RuPd3Ir2Si3 in Amm2 by PBEsol (remark: without LO-TO splitting) → ω_max(Γ) 406 cm-1
Sr2ZrIrO6 in C2/m by MACE-MPA-0 (machine-learned potential) (remark: without LO-TO splitting) → ω_max(Γ) 708 cm-1
Sc4Pd3Zn in P4/mmm by MACE-MPA-0 (machine-learned potential) (remark: without LO-TO splitting) → ω_max(Γ) 201 cm-1
Ag7Al in Fmmm by PBEsol (remark: without LO-TO splitting) → ω_max(Γ) 206 cm-1
Al in Ia-3 by PET-MAD-S 1.6 (machine-learned potential) (remark: without LO-TO splitting) → ω_max(Γ) 384 cm-1
Ta6NbMo5 in Immm by MACE-MPA-0 (machine-learned potential) (remark: without LO-TO splitting) → ω_max(Γ) 208 cm-1
MnFe6 in C2/m by MACE-MPA-0 (machine-learned potential) (remark: not the ground state; without LO-TO splitting) → ω_max(Γ) 180 cm-1
C18H10Cl2As2O4 in P2_1/c by rVV10 (remark: without LO-TO splitting) → ω_max(Γ) 3240 cm-1
RePt3O6 in Cmmm by PBEsol (remark: without LO-TO splitting) → ω_max(Γ) 649 cm-1
C28H22O2S4 in P2_1/c, at 1 GPa by r2SCAN+D3(BJ) (remark: without LO-TO splitting) → ω_max(Γ) 3249 cm-1
La2YO2 in I4/mmm by PET-OMat-S (machine-learned potential) (remark: without LO-TO splitting) → ω_max(Γ) 414 cm-1
VZr5C6 in C2/m by PET-MAD-S 1.6 (machine-learned potential) (remark: without LO-TO splitting) → ω_max(Γ) 680 cm-1